Computed values

MgCd4Zn3S8 (Pm), neutral Cd vacancy (site 4 of 4), 32-atom cell
functional: DD-r2SCANH
remark: doubtful: the moment doesn't fit the electron count, so bands are partly filled on this k-mesh
computed largest eigenvalue gap in the neighborhood of the Fermi level: 1.952 eV
computed gap between the highest occupied and lowest unoccupied levels: 0.000 eV
total spin magnetic moment of the cell: 1.5 μ_B
largest single-site spin moment (m_max): 0.453 μ_B

Al3 Ni1 Pt1 (P3m1, trigonal), Pb incorporated on the Pt sublattice (Pb_Pt) (site 2 of 3), 1 of 12 replaced
functional: DFT (r2SCAN)
lattice parameter a: 4.139 Å
cell parameter along the c axis: 15.22 Å
mean dopant-site bond length (CN = 11): 2.877 Å
relative change in mean atomic volume: 1.761 %